Calculated properties

| formula | system | theory | remark | result |
|---|---|---|---|---|
| hydrogen-terminated Si(001) 2×1 surface | band of the Si-B stretch of BH2 bonded to two Si (mixed with the wag of BH2 bonded to two Si; the higher in wavenumber of 2 such; one mode per cell) at the reacting site after the step BH3(g) + H* → BH2* + H2(g) (at a surface Si atom), simulation cell of 2.4 nm² | rev-vdW-DF2 | not checked against measurements; other bonds also changed, which the equation doesn't show; the product may have lower forms | per-cell infrared absorption intensity for light polarized normal to the surface 0.8 km/mol |
| amorphous InGaO_x (In/Ga = 3/1) | H atom (neighbours Ga at 1.55 Å (which has 3 O), In at 2.28 Å (5 O); nearest O at 2.30 and 2.33 Å) at interstitial H (charge -1; as H on metal; nearest metals Ga at 1.6 Å, In at 2.3 Å, In at 3.0 Å, Ga at 3.4 Å and In at 3.5 Å) | HSE06 on r²SCAN geometries | such values missed their lab check, which had only other elements; a learned potential made the glass; usually not the lowest form at this charge; includes a lasting rearrangement of the glass | NQCC C_Q for ²H 0.070 MHz; EFG asymmetry parameter η 0.28 |
| SiI adsorbed on the Si-terminated NbSi₂(101̄2) surface precovered with 15.6 Si atoms/nm² | A = 1.53 nm² | rev-vdW-DF2 | the surface itself rearranges; an adsorbed state may be short-lived; the layer has a lower arrangement that the search missed; the layer is metastable | net QTAIM charge on the adsorbate -0.04 e; Δφ on adsorption 0.16 eV; maximum harmonic vibrational wavenumber of the adsorbate 346 cm^-1 |
| amorphous In-Zn oxide (In:Zn = 1:3) | Zn atom (bonded to 4 O; 3.52 Å from the defect) (the higher in shift of 2 such) at interstitial H (charge -1; as a hydroxyl; nearest metals Zn at 2.2 Å, Zn at 2.4 Å, Zn at 2.5 Å, Zn at 2.5 Å and Zn at 2.6 Å) | DFT (r2SCAN) | not checked against measurements; a learned potential made the glass; it may ionize in a larger cell; metals trap two of the electrons, and in HSE06 such forms are almost never as stable as charge +1; without the cell's charged background, about 0.2 eV higher per unit of positive charge; with the core hole its sign may differ | initial-state contribution to the Zn 1s binding energy shift from the average over Zn atoms in the defect-free film 0.21 eV; ΔEB(Zn 1s, initial state) with respect to the same site in the defect-free cell -0.32 eV |
| Al-site Ni at the coincidence interface of RhAl(110) on O-terminated α-quartz SiO₂(0001) | solute occupying the most open Al site, one per 1.25 nm², surface cells matched 10:6, rotated by 0°, SiO₂ strained 0.9% and -1.1% | DFT (r2SCAN) | not checked against measurements; an idealized interface, with no sites tried inside the SiO2; the partner has distorted | E_seg relative to a substitutional site in bulk RhAl (negative if bound) 0.95 eV |
| amorphous InZnO_x (In/Zn = 2/1) | In atom (bonded to 6 O; 3.50 Å from the defect) at an O vacancy holding one H (charge -1; as H on metal; the missing O was bonded to 3 In; nearest metals In at 1.7 Å, In at 2.3 Å, In at 2.5 Å, In at 3.0 Å and In at 3.0 Å) | LAK on r²SCAN geometries | such values missed their lab check, which had only other elements; a learned potential made the glass; the structure isn't a minimum in HSE06; it may ionize in a larger cell; metals trap two of the electrons, and in HSE06 such forms are almost never as stable as charge +1; the sign means little, as η is near 1 | C_Q (e²qQ/h) of ¹¹⁵In -239 MHz |
| clean AlN(112̄0) surface | reaction PH3(g) → PH2* + H* (dissociative adsorption; PH2 goes to the Al atom and H to the N atom) at two bonded surface atoms (bare Al and bare N), simulation cell of area 1.07 nm² | HSE06-D3(BJ)//r²SCAN+rVV10 | its k-points omit Γ, so the gap may be too wide | computed initial band gap Eg of the thin slab with its surface states 4.75 eV; slab HOMO energy vs. vacuum before reaction -6.55 eV; vacuum-referenced LUMO level of the slab prior to the reaction -1.80 eV; computed HOMO–LUMO gap of the thin slab at the TS (including surface states) 4.33 eV; computed final-state thin-slab band gap (products adsorbed, surface states included) 3.50 eV |
| the reaction C2H5* → C2H4* + H* on Al-terminated D023-ZrAl3(110) | - | harmonic transition-state theory on rev-vdW-DF2 | this method missed its lab check on barriers | log10(kf/s⁻¹) at 200 °C 1.1; log10(kf/s⁻¹) at 300 °C 3.1; log10(kf/s⁻¹) at 400 °C 4.6; log10 of the reverse rate coefficient in s⁻¹ per surface site at 300 °C, for unit coverages of the reacting species 3.9 |
| the reaction SiF2I2* → SiF2I* + I* on Si-terminated Mo5Si3(110) | - | harmonic transition-state theory on optB88-vdW//rev-vdW-DF2 | the same calculation in rev-vdW-DF2 missed its lab check on barriers | log10(kf/s⁻¹) at 200 °C 11.2; log10(kf/s⁻¹) at 300 °C 11.4; log10(kf/s⁻¹) at 400 °C 11.6; log10 of the reverse rate coefficient in s⁻¹ per surface site at 300 °C, for unit coverages of the reacting species -4.6; reactive sticking coefficient at 300 °C (log10) -0.6 |
| shorted capacitor of polar (Pca21) Hf0.5Zr0.5O2 (001) on Ti-ended TiN(111) and under Ir(111) | 8 cation planes thick, ordered alloy, rock-salt TiN and fcc Ir strained to fit the film, abrupt single-domain model, polarization counted from cubic fluorite, polarized away from the top interface, at the interface that the polarization points toward | r²SCAN+rVV10 | not checked against measurements; the top electrode is strained by up to 6.9%; the film became distorted at an interface; the film reconstructed here | interlayer spacing between the last cation layer of the film and the first electrode layer 2.66 Å; corrugation of the electrode plane nearest the film 0.15 Å; total Bader charge in the interface-side half of the electrode slab 5.92 e/nm²; mean QTAIM charge of the outermost O atoms in the film -1.42 e; maximum height of the film's O atoms above its outermost cation plane 1.56 Å |
| O-covered Ir(111) (0.25 ML, fcc sites, 2×2) | N atom (in C4H12N2Si; bonded to 2 C and Si) of reacted SiH2(NMe2)2 (split into C4H12N2Si (on Ir and O), H (on O) and H (on Ir)), coverage = 0.98/nm2 | RPBE ΔSCF on r²SCAN+rVV10 geometries | its lab check passed, but had no case like this; other products may be lower | N 1s core-level binding energy (CLBE, Fermi-level reference, aligned to one measured peak) 398.30 eV |
| initially bare rutile TiO2(110), after replacing 2.6 O per nm² by S | reaction O(surface) + 1/2 S2(g) → S(surface) + 1/2 O2(g), cell area 1.15 nm² | r²SCAN+rVV10 | not checked against measurements; sensitive to the slab's thickness | coverage-averaged reaction energy, 0 → this coverage 2.31 eV |